DFT results

Si, Zn-Cr pair (Zn_Si–Cr_i), charge +1, spin 3/2, about C3v symmetry, nucleus: Si with 4 Si at 2.35 to 2.37 Å, 6.03 Å from the atom with the most spin, mean of 6 alike / DD-PBE0 on HSE06 geometries (remark: may be spin-contaminated; the isotropic part lacks core polarization) / A_iso(²⁹Si): 1.63 MHz / anisotropic ²⁹Si hyperfine constant b (A∥ = a + 2b): 0.70 MHz
4H-CSi, vanadium incorporated on the Si sublattice neighboring a C vacancy, 4H polytype, charge +1, spin 1, on the hexagonal site of C and the hexagonal site of Si, about C3v symmetry, nucleus: Si with 4 C at 1.86 to 1.90 Å, 3.09 Å from the atom with the most spin, mean of 6 alike / r2SCAN on HSE06 geometries (remark: the isotropic part lacks core polarization) / A_iso(²⁹Si): -13.5 MHz / anisotropic ²⁹Si hyperfine constant b (A∥ = a + 2b): -0.62 MHz